NC grafted onto the Si-polar (111) surface of 3C-SiC strained by −3%
functional: VASP (PBE)
remark: counted from the hydrogen-terminated face
added surface stress: -3.80 N/m